Computed values

Ta6WSi (space group Pm-3) by r2SCAN => heat of formation -0.16 eV/atom